Simulation summary

ωB97M-V/C-PCM//B3LYP-D4 predicts that Si nitride Si-N bond cleavage by HF2⁻ (Si(OH)3-NHSiH3 cluster, aqueous phase) (3 further explicit waters, etchant at 1 mol/L, associative path) (remark: this method missed its lab check; the change with temperature is unreliable; ωB97M-V's Si-N barriers are far below those from measured etch rates) has a log10 of the Eyring rate per bond in s⁻¹ (80 °C, 1 mol/L of etchant) of 1.8.